Calculated properties

α-cristobalite SiO2(101) with 4.9 single silanols per nm², band of the antisymmetric deformation of CH3 bonded to C (mixed with the scissor of CH2 bonded to two C; 2 modes per cell) at the reacting site after the step O-H* + Si(nPr)Cl3 → O-Si(nPr)Cl2* + HCl, 1.6 nm² cell | r²SCAN+rVV10 (remark: not checked against measurements; the product may have lower forms) | infrared band strength per cell for out-of-plane polarisation: 6.3 km/mol
clean Si(111)-2×2 with adatoms, band of the umbrella of CH3 bonded to Si (one mode per cell) at the reacting site after the step SiH3CH3(g) → SiH2CH3* + H* (at an adatom and the nearest rest atom (bare Si and bare Si)), lateral cell size 1.5 nm² | r²SCAN+rVV10 (remark: not checked against measurements; this method's intensities are noisy on Si and Ge, and weak ones by twofold or more; the product may have lower forms) | infrared band strength per cell for out-of-plane polarisation: 1.0 km/mol